DFT results

Formula  Space group  System  Method  Result
CsK2TlCl4  P2/m  +1% biaxial strain in the (010) plane  r2SCAN  longest distance from K to its first shell of neighbours 3.258 Å; strain normal to the (010) plane -0.906 %
K2Ti4O9 (potassium tetratitanate)  C2/m  +1.2% [010] uniaxial strain  HSE06  longest distance from K to its first shell of neighbours 3.541 Å; mean transverse strain -0.381 %
K2SnAs2  Ibam  -0.8% uniaxial strain along [010]  HSE06  longest distance from K to its first shell of neighbours 4.151 Å; mean transverse strain 0.253 %